rhombohedral Sc4PtAu2Ga (R-3m) | PET-OMat-S (machine-learned potential) | Hill-averaged shear modulus GH: 33.53 GPa | Young's modulus E in the Hill approximation: 90.57 GPa | elastic stiffness c11: 151.9 GPa | elastic stiffness c12: 85.32 GPa | elastic stiffness c13: 67.59 GPa | elastic stiffness c33: 164.4 GPa
monoclinic Pb2HgS2Cl2 (C2/m) | r2SCAN+rVV10 | Hill-averaged shear modulus GH: 11.02 GPa | Young's modulus E in the Hill approximation: 28.86 GPa | Voigt-Reuss-Hill Poisson ratio ν_VRH: 0.309 | polycrystalline P-wave velocity: 2.516 km s⁻¹ | polycrystalline shear wave velocity: 1.322 km s⁻¹
trigonal AgPdAu2In (P3m1) | PET-OMat-S (machine-learned potential) | Hill-averaged shear modulus GH: 11.29 GPa | Young's modulus E in the Hill approximation: 32.61 GPa | elastic stiffness c11: 116.0 GPa | elastic stiffness c12: 94.77 GPa | elastic stiffness c13: 70.16 GPa | elastic stiffness c33: 167.8 GPa
Ba2CuO2ClBr (I4mm) | MACE-MPA-0 (machine-learned potential) | Hill-averaged shear modulus GH: 23.22 GPa | Young's modulus E in the Hill approximation: 58.97 GPa | elastic stiffness c11: 96.17 GPa | elastic stiffness c12: 45.20 GPa | elastic stiffness c13: 29.49 GPa | elastic stiffness c33: 38.13 GPa
tetragonal BeAg2SiTe4 (I-42m) | MACE-MPA-0 (machine-learned potential) | Hill-averaged shear modulus GH: 14.05 GPa | Young's modulus E in the Hill approximation: 37.97 GPa | elastic stiffness c11: 52.56 GPa | elastic stiffness c12: 36.47 GPa | elastic stiffness c13: 35.49 GPa | elastic stiffness c33: 62.96 GPa
tetragonal Mn3Fe3Co2Ni2 (P4mm) | MEAM (force field) | Hill-averaged shear modulus GH: 58.87 GPa | Young's modulus E in the Hill approximation: 158.8 GPa | elastic stiffness c11: 288.1 GPa | elastic stiffness c12: 88.84 GPa | elastic stiffness c13: 146.9 GPa | elastic stiffness c33: 228.6 GPa
orthorhombic WNb2O6 (C222) | MACE-MPA-0 (machine-learned potential) | Hill-averaged shear modulus GH: 18.70 GPa | Young's modulus E in the Hill approximation: 47.80 GPa | Voigt-Reuss-Hill Poisson ratio ν_VRH: 0.278 | polycrystalline P-wave velocity: 3.809 km s⁻¹ | polycrystalline shear wave velocity: 2.113 km s⁻¹ | Debye temperature from elastic constants: 256.0 K
monoclinic PdZn2 (C2/m) | MACE-MPA-0 (machine-learned potential) | Hill-averaged shear modulus GH: 35.96 GPa | Young's modulus E in the Hill approximation: 96.54 GPa | Voigt-Reuss-Hill Poisson ratio ν_VRH: 0.342 | polycrystalline P-wave velocity: 4.066 km s⁻¹ | polycrystalline shear wave velocity: 1.991 km s⁻¹ | Debye temperature from elastic constants: 273.2 K